Relaxed structures from a DFT study of Al on In's site near the interface of amorphous Al2O3 on amorphous In3GaZn2O8

They can include metastable forms and reference structures, such as a clean host or a free molecule. Learned potentials proposed many of the starting structures, and made any amorphous part.

A periodic cell (Al53Ga10In29O158Zn20), relaxed in r2SCAN:
270
Lattice="11 0 0 0 11 0 0 0 26.1985" pbc="T T T"
O 7.555 9.481 0.231
O 0.336 10.074 0.201
In 8.231 3.523 0.412
O 5.532 7.172 0.6
In 2.567 3.747 0.651
Zn 6.959 0.245 0.802
Zn 3.606 0.337 0.77
O 9.243 5.189 0.971
Ga 5.731 5.283 1.035
O 5.979 3.194 1.131
In 3.465 7.464 1.111
O 1.319 7.743 1.146
In 9.409 9.115 1.075
O 3.86 5.224 1.42
In 0.105 6.03 1.416
Zn 0.06 2.404 1.632
O 9.191 2.242 1.699
O 3.278 9.677 1.736
O 3.289 2.03 1.904
Zn 1.344 9.736 1.956
O 1.058 3.962 2.265
O 5.849 0.104 2.397
O 9.476 7.488 2.383
O 0.874 0.791 2.581
O 8.87 10.533 2.554
O 6.547 5.645 2.718
Zn 8.477 5.732 2.688
In 5.335 2.106 2.761
O 3.958 7.27 3.168
Zn 4.143 5.182 3.429
Ga 10.326 0.083 3.536
Ga 2.35 1.553 3.485
Zn 8.896 2.734 3.533
O 0.609 6.511 3.586
O 0.259 9.438 3.619
In 4.298 9.472 3.567
O 7.177 1.975 3.877
O 9.473 4.52 3.971
Ga 10.229 7.731 4.097
In 7.285 10.724 4.131
O 4.713 3.497 4.172
O 6.181 8.945 4.165
O 3.564 0.386 4.279
In 0.682 4.442 4.306
Zn 2.34 7.119 4.304
In 6.443 6.918 4.535
O 10.069 1.519 4.607
O 2.692 5.284 4.833
O 1.797 2.587 4.914
O 8.575 7.145 4.978
O 2.946 8.741 5.211
Zn 1.188 9.518 5.373
O 8.895 10.179 5.522
In 6.322 2.912 5.553
O 6.85 5.034 5.609
O 6.342 0.526 5.93
O 10.89 8.094 5.867
Zn 4.335 0.54 6.049
In 8.978 5.015 6.011
O 5.172 6.97 6.222
In 3.12 3.903 6.258
O 0.143 4.887 6.272
In 9.229 1.045 6.491
Zn 1.21 1.631 6.571
O 8.165 3.015 6.611
O 4.568 2.415 6.655
In 8.934 8.43 6.821
O 1.129 10.696 6.862
Zn 0.402 6.589 7.064
In 3.891 8.264 7.097
Zn 5.871 5.505 7.249
O 10.621 2.176 7.466
O 9.348 6.414 7.62
O 4.369 10.303 7.59
O 2.162 2.821 7.833
O 1.806 7.77 7.873
O 7.171 8.778 7.88
O 4.147 4.791 7.989
In 6.53 10.813 7.951
Ga 0.91 9.488 8.206
O 8.354 0.72 8.33
In 4.075 2.532 8.746
In 7.81 2.772 8.678
O 10.203 9.003 8.657
O 6.815 4.84 8.844
O 6.018 1.737 9.062
In 0.336 2.94 9.178
Zn 8.552 5.699 9.207
O 4.414 7.999 9.185
O 9.332 3.884 9.709
Zn 2.087 7.552 9.848
In 6.542 8.171 9.757
O 1.81 9.627 9.838
In 3.964 10.061 9.802
O 3.293 1.002 9.906
In 4.671 5.335 9.931
O 6.063 10.193 10.214
Ga 10.043 8.264 10.341
O 10.874 1.179 10.398
O 8.437 7.312 10.414
O 1.633 3.856 10.47
Zn 1.603 0.462 10.628
O 4.464 3.414 10.666
O 0.364 7.058 10.77
Zn 6.275 1.157 10.896
O 3.057 6.38 11.034
O 5.928 6.542 11.046
O 8.214 1.493 11.255
Al 9.693 0.531 11.5
Ga 2.927 2.97 11.58
O 9.82 9.71 11.641
In 8.896 3.391 11.732
In 1.25 5.416 11.896
O 3.763 9.514 12.016
Zn 7.671 6.689 12.187
O 2.176 1.42 12.276
In 4.437 7.437 12.264
O 10.681 3.912 12.487
O 5.452 1.153 12.637
O 7.796 4.811 12.703
O 6.244 8.411 12.79
Zn 5.518 10.243 12.832
O 2.793 4.237 12.909
O 10.154 1.019 13.184
Ga 9.952 8.998 13.378
Ga 0.938 1.421 13.58
O 8.739 7.62 13.565
In 2.5 9.414 13.666
O 0.638 8.402 13.808
O 0.721 5.685 14.012
O 3.408 7.48 14.016
Ga 5.959 2.001 14.153
Al 10.857 4.197 14.194
O 5.683 3.838 14.295
O 7.796 2.429 14.353
Al 7.494 4.257 14.357
Zn 3.874 4.508 14.366
O 1.45 10.966 14.567
O 0.827 2.831 14.731
In 7.142 8.481 14.67
O 6.36 10.429 14.684
O 9.422 9.93 14.918
Al 0.704 7.087 14.993
O 9.379 4.478 15.136
In 9.163 1.05 15.204
O 7.251 5.725 15.43
O 3.091 9.354 15.743
O 5.275 1.568 15.893
O 4.045 5.75 15.931
O 10.194 7.258 15.944
Al 3.636 7.61 15.869
Al 8.939 5.997 16.04
O 5.602 7.678 15.994
O 1.914 6.853 16.211
Al 6.137 0.054 16.3
O 2.987 3.505 16.259
Al 1.86 10.513 16.282
Al 9.765 8.964 16.403
Al 1.208 2.63 16.5
Al 5.741 5.86 16.462
O 10.361 2.045 16.688
Al 2.36 5.168 16.698
O 8.072 8.445 16.689
O 7.82 0.405 16.782
O 2.049 1.141 16.882
Al 4.536 2.855 16.925
O 0.314 9.726 16.945
O 0.622 4.311 16.996
O 5.715 4.175 17.252
Al 9.755 3.592 17.371
O 5.487 9.85 17.413
Al 6.513 8.276 17.535
O 8.872 5.18 17.608
O 8.023 2.895 17.811
O 3.836 7.744 17.882
O 6.588 6.41 18.015
Al 7.239 4.453 18.153
O 2.591 10.268 18.218
Al 7.904 1.238 18.339
O 4.201 2.025 18.429
Al 4.074 9.4 18.359
O 2.524 5.298 18.45
Al 2.535 1.148 18.713
Al 0.838 9.64 18.685
O 1.417 2.592 18.791
Al 2.684 6.959 18.962
Al 1.085 4.38 19.104
O 6.46 0.627 19.161
O 10.19 3.506 19.169
O 1.312 8.016 19.167
O 10.13 9.115 19.249
O 6.802 8.565 19.276
O 9.315 0.898 19.357
O 0.023 5.777 19.434
Al 10.871 1.867 19.533
O 0.78 0.23 19.556
Al 7.19 6.835 19.729
O 7.479 4.757 19.898
Al 9.413 5.061 19.937
Al 10.643 7.46 19.909
Al 5.062 1.576 19.961
O 8.905 6.837 20.043
O 4.503 9.387 20.145
Al 6.352 10.025 20.304
Al 9.454 10.37 20.261
O 3.331 0.921 20.398
O 3.403 6.799 20.558
O 1.807 4.334 20.906
O 5.902 6.42 20.892
O 5.891 2.862 20.962
O 7.949 10.242 21.074
O 0.413 1.928 21.27
Al 6.107 4.66 21.332
Al 4.795 7.795 21.313
O 5.542 0.398 21.377
Al 0.931 0.216 21.471
O 2.055 9.848 21.534
Al 3.768 10.52 21.479
O 9.823 4.658 21.618
O 0.127 7.457 21.621
Al 2.914 5.518 21.656
O 10.392 10.418 21.731
O 6.138 8.821 21.971
Al 1.337 3.117 22.099
O 4.332 4.591 22.204
Al 6.489 1.701 22.305
Al 1.675 8.181 22.393
Al 0.08 5.779 22.524
O 3.59 8.294 22.59
O 8.15 2.311 22.681
Al 7.525 9.601 22.664
O 7.158 4.873 22.829
O 1.853 6.324 22.81
O 2.733 2.433 23.004
Al 8.801 4.124 22.972
O 0.605 4.068 23.341
O 3.954 10.934 23.288
O 0.994 0.441 23.421
Al 10.416 10.012 23.432
Al 4.114 3.418 23.515
O 8.946 8.915 23.47
O 6.99 0.104 23.555
O 5.561 2.409 23.678
O 9.769 5.899 23.754
Al 2.627 0.878 23.881
O 0.719 8.83 23.856
O 4.962 6.441 24.058
Al 6.512 5.775 24.232
Al 4.106 7.911 24.218
Al 8.541 1.545 24.261
Al 5.381 10.807 24.346
Al 9.203 7.391 24.42
O 9.81 0.338 24.562
O 9.319 3.365 24.595
O 7.508 7.129 24.838
O 5.349 9.105 24.813
Al 0.046 3.855 24.98
O 3.981 3.396 25.294
O 2.781 8.05 25.346
Al 0.509 0.611 25.364
O 2.327 0.617 25.554
O 7.44 1.792 25.644
Al 5.662 2.589 25.582
O 6.563 4.617 25.567
Al 0.99 8.416 25.621
O 5.161 0.773 25.819
O 10.235 7.779 25.785
Al 6.513 8.227 25.83
O 0.438 2.333 25.86
O 1.008 4.959 25.967

A periodic cell (Al53Ga10In29O158Zn20), relaxed in r2SCAN:
270
Lattice="11 0 0 0 11 0 0 0 26.1985" pbc="T T T"
O 0.344 10.066 0.216
O 7.556 9.466 0.258
In 8.248 3.486 0.444
O 5.556 7.162 0.639
In 2.579 3.739 0.663
Zn 6.928 0.222 0.811
Zn 3.605 0.329 0.774
O 9.244 5.148 1.036
Ga 5.755 5.273 1.065
In 3.474 7.445 1.109
In 9.403 9.084 1.114
O 6.002 3.174 1.167
O 1.321 7.724 1.153
O 3.881 5.207 1.435
In 0.108 6.012 1.429
Zn 0.067 2.396 1.639
O 9.2 2.2 1.748
O 3.294 9.666 1.744
O 3.323 2.017 1.921
Zn 1.359 9.699 1.961
O 1.065 3.954 2.267
O 5.88 0.078 2.445
O 9.478 7.452 2.426
O 0.894 0.777 2.59
O 8.89 10.472 2.631
In 5.365 2.089 2.812
O 6.555 5.621 2.776
Zn 8.496 5.675 2.76
O 3.955 7.258 3.165
Zn 4.18 5.173 3.442
Ga 10.375 0.063 3.539
Ga 2.387 1.515 3.487
Zn 8.917 2.652 3.594
O 0.619 6.481 3.607
O 0.286 9.408 3.64
In 4.331 9.438 3.568
O 7.185 1.917 3.965
O 9.484 4.444 4.04
Ga 10.236 7.694 4.138
O 4.76 3.501 4.221
O 6.192 8.901 4.241
In 7.316 10.67 4.204
O 3.615 0.362 4.29
In 0.704 4.419 4.314
Zn 2.356 7.105 4.318
In 6.483 6.862 4.61
O 10.046 1.413 4.688
O 2.713 5.27 4.839
O 1.809 2.564 4.884
O 8.592 7.085 5.033
O 3.004 8.705 5.244
Zn 1.23 9.457 5.379
In 6.354 2.834 5.656
O 6.92 4.94 5.719
O 8.843 10.094 5.684
O 10.908 8.045 5.894
Zn 4.373 0.462 6.073
O 6.415 0.462 6.057
In 9.027 4.892 6.1
In 3.173 3.871 6.224
O 0.185 4.817 6.305
O 5.208 6.883 6.287
Zn 1.197 1.594 6.514
In 9.225 0.921 6.617
O 4.551 2.343 6.632
O 8.153 2.846 6.8
O 1.141 10.659 6.843
In 8.919 8.324 6.906
Zn 0.44 6.537 7.074
In 3.954 8.221 7.149
Zn 5.918 5.438 7.343
O 10.629 2.088 7.467
O 4.354 10.27 7.627
O 9.395 6.321 7.672
O 2.159 2.8 7.754
O 1.863 7.721 7.857
O 7.177 8.683 8.043
O 4.214 4.688 8.082
In 6.535 10.713 8.057
Ga 0.955 9.422 8.166
O 8.526 0.401 8.636
O 10.236 8.959 8.629
In 4.042 2.505 8.711
O 6.03 1.676 8.935
In 7.811 2.764 8.886
O 6.858 4.789 8.958
In 0.381 2.953 9.132
Zn 8.659 5.58 9.3
O 4.402 8.026 9.283
O 9.432 3.796 9.786
Zn 2.237 7.5 9.824
O 1.794 9.624 9.811
In 3.926 10.097 9.84
O 3.221 1.059 9.982
In 6.558 8.19 9.993
In 4.832 5.178 10.067
O 6.029 10.252 10.227
Al 9.261 0.283 10.29
O 10.766 1.18 10.28
Ga 10.113 8.134 10.287
O 1.799 3.724 10.398
O 8.498 7.21 10.413
Zn 1.454 0.398 10.645
O 4.632 3.213 10.702
O 0.482 6.981 10.671
Zn 6.028 1.42 10.905
O 8.064 1.483 10.973
O 3.172 6.289 11.031
O 5.996 6.477 11.19
O 9.684 9.727 11.339
Ga 3.003 2.742 11.55
In 1.39 5.311 11.821
In 9.175 2.944 11.928
O 3.683 9.552 11.99
Zn 7.87 6.397 12.136
O 2.05 1.3 12.281
In 4.429 7.479 12.273
O 10.828 3.975 12.424
O 7.925 4.545 12.595
O 5.286 1.247 12.67
O 6.182 8.588 12.652
O 2.88 4.078 12.833
Zn 5.437 10.353 12.81
Ga 9.857 9.108 13.164
O 10.012 1.403 13.304
O 8.678 7.679 13.389
Ga 0.829 1.484 13.599
O 0.547 8.462 13.64
In 2.41 9.51 13.619
O 0.858 5.711 13.953
O 3.33 7.556 13.978
Al 10.94 4.252 14.142
Ga 5.868 2.073 14.18
O 5.655 3.92 14.246
Al 7.495 4.241 14.279
O 7.686 2.433 14.421
Zn 3.812 4.5 14.357
In 7.106 8.532 14.542
O 1.303 10.998 14.578
O 0.921 2.921 14.737
O 6.31 10.475 14.658
O 9.374 9.971 14.763
Al 0.712 7.153 14.859
O 9.418 4.517 15.012
In 9.125 1.106 15.209
O 7.261 5.747 15.325
O 3.036 9.416 15.695
O 10.171 7.287 15.787
Al 3.595 7.665 15.823
O 5.223 1.604 15.911
O 4.014 5.803 15.879
Al 8.954 5.993 15.938
O 5.589 7.715 15.915
O 1.867 6.92 16.16
Al 9.741 8.993 16.239
Al 6.115 0.09 16.276
O 2.981 3.565 16.28
Al 1.803 10.558 16.265
Al 5.738 5.892 16.368
Al 1.208 2.676 16.498
O 8.056 8.504 16.584
O 10.368 2.089 16.684
Al 2.331 5.239 16.672
O 7.799 0.428 16.775
O 2.042 1.178 16.877
Al 4.516 2.904 16.942
O 0.25 9.751 16.915
O 0.611 4.35 17.025
O 5.714 4.219 17.198
Al 9.758 3.612 17.387
O 5.466 9.877 17.381
O 8.865 5.196 17.515
Al 6.518 8.313 17.463
O 8.015 2.918 17.811
O 3.81 7.782 17.842
O 6.595 6.449 17.943
Al 7.239 4.493 18.098
O 2.559 10.289 18.202
Al 7.891 1.261 18.332
Al 4.056 9.433 18.332
O 4.189 2.075 18.446
O 2.508 5.348 18.428
Al 2.522 1.173 18.705
Al 0.793 9.656 18.66
O 1.405 2.615 18.801
Al 2.675 7.001 18.944
Al 1.077 4.413 19.079
O 6.445 0.647 19.156
O 10.17 3.532 19.18
O 1.293 8.04 19.154
O 6.796 8.592 19.224
O 10.12 9.135 19.279
O 9.3 0.927 19.361
O 0.006 5.795 19.448
Al 10.861 1.891 19.538
O 0.759 0.243 19.557
Al 7.177 6.86 19.676
O 7.468 4.788 19.855
Al 10.63 7.483 19.911
Al 5.055 1.6 19.962
Al 9.4 5.08 19.958
O 8.887 6.854 20.036
O 4.495 9.407 20.128
Al 6.348 10.043 20.275
Al 9.449 10.4 20.265
O 3.323 0.934 20.392
O 3.391 6.824 20.543
O 1.808 4.351 20.898
O 5.895 6.441 20.858
O 5.893 2.883 20.968
O 7.937 10.256 21.065
O 0.414 1.94 21.276
Al 6.108 4.686 21.317
Al 4.787 7.815 21.287
O 5.535 0.416 21.376
Al 0.925 0.224 21.468
O 2.056 9.861 21.549
Al 3.768 10.54 21.473
O 9.806 4.67 21.633
Al 2.912 5.537 21.643
O 0.119 7.468 21.626
O 10.379 10.441 21.744
O 6.128 8.832 21.956
Al 1.347 3.131 22.091
O 4.332 4.616 22.207
Al 6.482 1.717 22.305
Al 1.671 8.187 22.395
Al 0.077 5.787 22.528
O 3.593 8.282 22.592
Al 7.519 9.604 22.65
O 8.147 2.315 22.694
O 7.152 4.884 22.831
O 1.851 6.331 22.808
O 2.741 2.446 23.008
Al 8.793 4.123 22.986
O 0.605 4.07 23.34
O 3.956 10.938 23.293
O 0.995 0.448 23.434
Al 10.408 10.012 23.436
Al 4.12 3.436 23.521
O 8.934 8.915 23.471
O 6.99 0.103 23.56
O 5.565 2.42 23.69
O 9.777 5.906 23.77
Al 2.629 0.888 23.884
O 0.71 8.829 23.866
O 4.958 6.426 24.114
Al 4.104 7.903 24.22
Al 8.533 1.53 24.266
Al 6.512 5.761 24.254
Al 5.382 10.801 24.35
Al 9.2 7.396 24.426
O 9.808 0.33 24.573
O 9.317 3.367 24.61
O 5.351 9.096 24.823
O 7.51 7.117 24.854
Al 0.051 3.847 24.979
O 3.989 3.393 25.308
Al 0.512 0.603 25.367
O 2.78 8.048 25.353
O 2.333 0.626 25.561
Al 5.671 2.592 25.599
O 6.572 4.597 25.59
Al 0.985 8.412 25.63
O 7.445 1.779 25.66
O 5.171 0.764 25.831
O 10.225 7.775 25.805
Al 6.514 8.215 25.842
O 0.428 2.324 25.87
O 1.011 4.947 25.975

A periodic cell (Al53Ga10In29O158Zn20, charge -1, net moment 1 μB), relaxed in r2SCAN:
270
Lattice="11 0 0 0 11 0 0 0 26.1985" pbc="T T T"
O 7.556 9.47 0.243
O 0.345 10.068 0.201
In 8.226 3.493 0.462
O 5.54 7.164 0.618
In 2.576 3.737 0.665
Zn 6.943 0.231 0.813
Zn 3.607 0.331 0.776
O 9.242 5.155 1.014
Ga 5.745 5.277 1.06
In 3.459 7.448 1.108
O 1.306 7.724 1.142
In 9.398 9.079 1.117
O 5.996 3.169 1.157
O 3.874 5.21 1.428
In 0.111 6 1.44
Zn 0.059 2.391 1.643
O 9.191 2.202 1.746
O 3.287 9.663 1.733
O 3.312 2.018 1.914
Zn 1.352 9.7 1.962
O 1.053 3.957 2.258
O 5.875 0.082 2.426
O 9.475 7.449 2.423
O 0.886 0.772 2.585
O 8.884 10.478 2.619
In 5.357 2.088 2.812
O 6.554 5.62 2.757
Zn 8.494 5.677 2.752
O 3.942 7.258 3.16
Zn 4.181 5.182 3.444
Ga 10.366 0.057 3.545
Ga 2.381 1.509 3.487
Zn 8.911 2.65 3.6
O 0.616 6.478 3.605
O 0.278 9.403 3.639
In 4.322 9.434 3.57
O 7.179 1.913 3.963
O 9.48 4.446 4.029
Ga 10.234 7.689 4.141
O 4.758 3.506 4.213
O 6.194 8.894 4.216
In 7.308 10.668 4.203
O 3.621 0.364 4.282
In 0.699 4.413 4.316
Zn 2.351 7.105 4.332
In 6.482 6.859 4.611
O 10.045 1.415 4.687
O 2.705 5.267 4.833
O 1.804 2.561 4.883
O 8.594 7.08 5.035
O 3.003 8.707 5.248
Zn 1.226 9.457 5.381
In 6.348 2.834 5.656
O 6.914 4.939 5.718
O 8.848 10.089 5.673
O 10.912 8.039 5.897
Zn 4.37 0.456 6.075
O 6.415 0.456 6.062
In 9.022 4.896 6.096
In 3.168 3.876 6.229
O 0.177 4.809 6.307
O 5.208 6.89 6.293
Zn 1.196 1.589 6.515
In 9.213 0.917 6.614
O 4.542 2.339 6.628
O 8.153 2.844 6.795
O 1.149 10.654 6.849
In 8.919 8.325 6.91
Zn 0.438 6.528 7.083
In 3.948 8.22 7.162
Zn 5.916 5.443 7.348
O 10.627 2.062 7.48
O 4.348 10.274 7.642
O 9.397 6.322 7.677
O 2.152 2.801 7.759
O 1.857 7.714 7.873
O 4.213 4.683 8.087
O 7.177 8.688 8.053
In 6.528 10.714 8.069
Ga 0.954 9.418 8.173
O 8.519 0.407 8.649
O 10.232 8.962 8.641
In 4.039 2.504 8.71
O 6.024 1.677 8.938
In 7.809 2.765 8.88
O 6.858 4.788 8.964
In 0.378 2.955 9.129
Zn 8.657 5.581 9.3
O 4.394 8.026 9.306
O 9.431 3.795 9.797
Zn 2.238 7.492 9.836
O 1.787 9.628 9.824
In 3.917 10.105 9.848
O 3.207 1.074 10.003
In 6.554 8.187 9.999
In 4.838 5.175 10.071
Al 9.249 0.283 10.304
O 10.747 1.196 10.312
Ga 10.115 8.128 10.294
O 6.019 10.256 10.254
O 1.79 3.71 10.415
O 8.501 7.204 10.428
Zn 1.433 0.395 10.652
O 4.637 3.208 10.713
O 0.485 6.981 10.699
Zn 6.023 1.443 10.912
O 8.053 1.476 11
O 3.171 6.275 11.047
O 6 6.466 11.213
O 9.682 9.724 11.354
Ga 3.002 2.717 11.544
In 1.391 5.297 11.833
In 9.189 2.941 11.916
O 3.682 9.551 12
Zn 7.866 6.385 12.143
O 2.046 1.279 12.296
In 4.426 7.48 12.272
O 10.824 3.98 12.457
O 7.949 4.538 12.635
O 5.277 1.249 12.683
O 6.181 8.587 12.665
O 2.871 4.048 12.843
Zn 5.448 10.355 12.787
Ga 9.856 9.093 13.168
O 10.011 1.408 13.323
O 8.68 7.663 13.41
Ga 0.828 1.479 13.611
In 2.407 9.51 13.62
O 0.546 8.454 13.659
O 0.871 5.694 13.991
O 3.327 7.555 13.983
Ga 5.866 2.058 14.195
Al 10.943 4.241 14.175
O 5.654 3.909 14.265
Al 7.489 4.223 14.303
Zn 3.814 4.495 14.347
O 7.679 2.423 14.463
In 7.107 8.54 14.542
O 1.292 10.988 14.59
O 6.314 10.483 14.663
O 0.923 2.906 14.761
O 9.37 9.961 14.77
Al 0.717 7.148 14.875
O 9.438 4.489 15.092
In 9.131 1.097 15.219
O 7.267 5.726 15.35
O 3.04 9.415 15.703
O 10.178 7.28 15.806
Al 3.596 7.663 15.82
O 5.221 1.598 15.93
O 4.012 5.796 15.875
O 5.591 7.707 15.916
Al 8.952 5.998 15.965
O 1.872 6.925 16.178
Al 9.742 8.986 16.243
Al 6.119 0.087 16.283
O 2.978 3.559 16.296
Al 1.802 10.55 16.267
Al 5.733 5.885 16.372
Al 1.214 2.668 16.522
O 8.059 8.486 16.59
O 10.374 2.077 16.708
Al 2.333 5.236 16.669
O 7.805 0.415 16.787
O 2.051 1.166 16.882
O 0.248 9.747 16.92
Al 4.511 2.899 16.952
O 0.612 4.353 17.028
O 5.703 4.217 17.213
Al 9.755 3.624 17.356
O 5.467 9.871 17.382
Al 6.515 8.305 17.463
O 8.864 5.21 17.551
O 8.011 2.922 17.796
O 3.815 7.776 17.845
O 6.585 6.445 17.948
Al 7.233 4.492 18.103
O 2.558 10.28 18.211
Al 7.889 1.267 18.331
Al 4.055 9.427 18.329
O 2.507 5.346 18.428
O 4.182 2.072 18.457
Al 2.517 1.165 18.711
Al 0.792 9.657 18.663
O 1.404 2.616 18.786
Al 2.669 7 18.939
Al 1.068 4.415 19.068
O 6.441 0.65 19.151
O 10.169 3.535 19.163
O 1.288 8.039 19.152
O 6.793 8.59 19.223
O 10.117 9.139 19.282
O 9.293 0.932 19.363
O 0.004 5.801 19.441
O 0.755 0.249 19.548
Al 10.855 1.895 19.521
Al 7.171 6.859 19.678
O 7.46 4.783 19.858
Al 9.396 5.08 19.936
Al 10.623 7.484 19.908
Al 5.05 1.596 19.968
O 8.881 6.854 20.031
O 4.49 9.404 20.124
Al 6.341 10.041 20.271
Al 9.442 10.405 20.265
O 3.31 0.933 20.4
O 3.385 6.824 20.54
O 1.798 4.352 20.892
O 5.887 6.436 20.854
O 5.892 2.875 20.97
O 7.93 10.258 21.061
O 0.408 1.947 21.262
Al 6.104 4.68 21.314
Al 4.782 7.811 21.286
O 5.527 0.409 21.368
Al 0.922 0.232 21.466
O 2.043 9.857 21.535
Al 3.758 10.531 21.472
O 9.802 4.673 21.616
Al 2.904 5.535 21.635
O 0.11 7.471 21.621
O 10.374 10.45 21.741
O 6.126 8.825 21.946
Al 1.336 3.136 22.087
O 4.325 4.612 22.193
Al 6.485 1.703 22.314
Al 1.662 8.191 22.389
Al 0.067 5.79 22.517
O 3.586 8.293 22.585
Al 7.507 9.609 22.647
O 8.147 2.321 22.691
O 7.145 4.888 22.824
O 1.843 6.334 22.798
O 2.733 2.457 23.001
Al 8.792 4.143 22.98
O 0.591 4.075 23.335
O 3.946 10.942 23.286
O 0.998 0.457 23.42
Al 10.399 10.017 23.432
O 6.965 0.103 23.541
Al 4.117 3.44 23.515
O 8.926 8.921 23.461
O 5.559 2.423 23.682
O 9.755 5.912 23.748
Al 2.627 0.9 23.88
O 0.703 8.836 23.855
O 4.947 6.428 24.082
Al 6.5 5.765 24.247
Al 4.095 7.904 24.214
Al 8.562 1.576 24.273
Al 5.371 10.802 24.347
Al 9.186 7.401 24.418
O 9.809 0.343 24.561
O 9.315 3.377 24.603
O 7.496 7.124 24.841
O 5.342 9.097 24.813
Al 0.049 3.848 24.981
O 3.983 3.396 25.298
O 2.768 8.045 25.341
Al 0.513 0.604 25.367
O 2.333 0.636 25.555
O 7.447 1.786 25.648
Al 5.666 2.591 25.592
O 6.559 4.601 25.579
Al 0.974 8.414 25.624
O 5.165 0.769 25.82
O 10.214 7.785 25.786
Al 6.506 8.223 25.838
O 0.415 2.322 25.864
O 1.012 4.95 25.966
